ordered Sn0.25Si0.75O2 (space group Cmmm), lattice parameters set to GeSi3O8 values by PBEsol0 -> theoretical smallest direct gap 7.409 eV
NaAlPH (space group P63mc), at 10 gigapascals by AK13 -> theoretical smallest direct gap 4.077 eV